At the r²SCAN level, Ru<sub>2</sub>SiY<sub>2</sub> (C2/c) shows a density of 6.91 g/cm³, an energy above competing phases of 43 meV/atom, a cohesive energy of 5.72 eV/atom and a states at Fermi level of 0.43 per eV per atom.
According to r²SCAN, As<sub>3</sub>GeK<sub>5</sub> (Pnma) has a density of 2.74 g/cm³, an energy above competing phases of -39 meV/atom and a cohesive energy of 2.42 eV/atom.
According to r²SCAN, TeZr<sub>3</sub> (I-4) has a density of 7.25 g/cm³, an energy above competing phases of -20 meV/atom, a cohesive energy of 5.41 eV/atom and a states at Fermi level of 0.70 per eV per atom.
According to r²SCAN+rVV10, Ag2MgSiTe4 (I-42m) has a density of 5.24 g/cm³, an energy above competing phases of 29 meV/atom and a cohesive energy of 3.15 eV/atom.
According to r²SCAN, HoNiGe2 (Cmcm) has a density of 8.84 g/cm³, an energy above competing phases of -13 meV/atom and a states at Fermi level of 0.37 per eV per atom.
According to r²SCAN, SmHfF7 (P21) has a density of 5.31 g/cm³ and an energy above competing phases of 21 meV/atom.
At the r²SCAN level, Zn2TiON2 (Cmc21) shows a density of 5.09 g/cm³, an energy above competing phases of 18 meV/atom and a cohesive energy of 4.58 eV/atom.
At the r²SCAN level, Ti2CN (R-3m) shows a density of 5.15 g/cm³, an energy above competing phases of 25 meV/atom, a cohesive energy of 6.92 eV/atom and a states at Fermi level of 0.33 per eV per atom.
At the r²SCAN level, C<sub>2</sub>NaNdO<sub>6</sub> (Pmc2<sub>1</sub>) shows a density of 4.15 g/cm³ and an energy above competing phases of -28 meV/atom.
According to r²SCAN, Si<sub>3</sub>Sr<sub>2</sub>Zn<sub>5</sub> (P4mm) has a density of 5.10 g/cm³, an energy above competing phases of 4 meV/atom, a cohesive energy of 2.85 eV/atom and a states at Fermi level of 0.25 per eV per atom.
According to r²SCAN, C<sub>5</sub>MoTi<sub>4</sub> (I4/m) has a density of 5.71 g/cm³, an energy above competing phases of 25 meV/atom, a cohesive energy of 7.07 eV/atom and a states at Fermi level of 0.28 per eV per atom.
At the HSE level, AgMn<sub>4</sub>O<sub>8</sub> (I4/m) shows a density of 5.51 g/cm³ and an energy above competing phases of 24 meV/atom.
According to r²SCAN+rVV10, AgBa<sub>2</sub>O<sub>4</sub>Sc (P4/mmm) has a density of 5.79 g/cm³, an energy above competing phases of -1 meV/atom and a cohesive energy of 5.67 eV/atom.
At the r²SCAN level, GeRh<sub>2</sub> (Fm-3m) shows a density of 9.97 g/cm³, an energy above competing phases of 60 meV/atom, a cohesive energy of 5.33 eV/atom and a states at Fermi level of 0.59 per eV per atom. As measured, GeRh2 (Pnma) has a density of 11.2 g/cm³ (calculated from X-ray cell).
At the r²SCAN level, Lu<sub>2</sub>O<sub>5</sub>Zr (C2/c) shows a density of 7.90 g/cm³, an energy above competing phases of 66 meV/atom and a cohesive energy of 7.33 eV/atom.
At the r²SCAN+U level, MgNi7B16O32 (C2) shows a density of 4.32 g/cm³ and an energy above competing phases of 7 meV/atom.
At the r²SCAN level, Al<sub>16</sub>Hf<sub>15</sub>NiTi<sub>16</sub> (P-3m1) (no spin) shows a density of 7.62 g/cm³, a cohesive energy of 5.17 eV/atom and a states at Fermi level of 0.851 per eV per atom.
According to r²SCAN, Ga2Ti5N3 (R-3m) has a density of 5.72 g/cm³, an energy above competing phases of 13 meV/atom, a cohesive energy of 5.79 eV/atom and a states at Fermi level of 0.56 per eV per atom.
According to r²SCAN, Ba<sub>3</sub>PtZn<sub>2</sub> (Pnma) has a density of 6.03 g/cm³, an energy above competing phases of 49 meV/atom, a cohesive energy of 2.89 eV/atom and a states at Fermi level of 0.62 per eV per atom.
At the r²SCAN level, Nb<sub>6</sub>O<sub>16</sub>Sr (Amm2) shows a density of 5.04 g/cm³, an energy above competing phases of 19 meV/atom and a cohesive energy of 6.70 eV/atom.
At the r²SCAN+rVV10 level, 2-MnP4 (P-1) shows a density of 4.12 g/cm³, an energy above competing phases of -74 meV/atom and a cohesive energy of 3.90 eV/atom. Measurements on it find a density of 4.065 g/cm³ (triclinic 2-layer (2L), 298 K, X-ray density).
At the r²SCAN level, B<sub>3</sub>InO<sub>6</sub> (Ibam) shows a density of 4.37 g/cm³, an energy above competing phases of 91 meV/atom and a cohesive energy of 6.13 eV/atom.
At the r²SCAN level, Al<sub>4</sub>LiRu<sub>3</sub> (P4/mmm) (no spin) shows a density of 6.36 g/cm³, a cohesive energy of 5.03 eV/atom and a states at Fermi level of 0.358 per eV per atom.
At the r²SCAN+rVV10 level, BiSTe (C2/m) shows a density of 6.71 g/cm³, an energy above competing phases of 53 meV/atom, a cohesive energy of 2.99 eV/atom and a states at Fermi level of 0.05 per eV per atom.
According to r²SCAN, CaGe<sub>16</sub>Hf<sub>15</sub> (Cm) has a density of 10.93 g/cm³, an energy above competing phases of 35 meV/atom, a cohesive energy of 5.65 eV/atom and a states at Fermi level of 0.31 per eV per atom.
According to r²SCAN, Ni2ZrIn (P63/mmc) has a density of 8.45 g/cm³, a cohesive energy of 4.77 eV/atom and a states at Fermi level of 0.622 per eV per atom.
At the r²SCAN level, Co<sub>6</sub>Pd<sub>5</sub> (P-1) (no spin) shows a density of 10.84 g/cm³, a cohesive energy of 3.95 eV/atom and a states at Fermi level of 2.543 per eV per atom.
At the r²SCAN level, NiV (I4<sub>1</sub>/amd) shows a density of 7.56 g/cm³, an energy above competing phases of 91 meV/atom and a states at Fermi level of 0.69 per eV per atom.
At the r²SCAN level, MoNb (Pm-3m) shows a density of 9.40 g/cm³, an energy above competing phases of -2 meV/atom, a cohesive energy of 6.14 eV/atom and a states at Fermi level of 0.55 per eV per atom.
According to r²SCAN+rVV10, AgInTe<sub>3</sub>Zn (Cm) has a density of 5.87 g/cm³, an energy above competing phases of 14 meV/atom and a cohesive energy of 2.86 eV/atom.
At the r²SCAN+U level, O<sub>5</sub>Pb<sub>2</sub>W (C2/m) shows a density of 7.98 g/cm³ and an energy above competing phases of 9 meV/atom.
At the r²SCAN+rVV10 level, Sn2Te2Se (R-3m) shows a density of 6.37 g/cm³, an energy above competing phases of 13 meV/atom, a cohesive energy of 3.22 eV/atom and a states at Fermi level of 0.40 per eV per atom.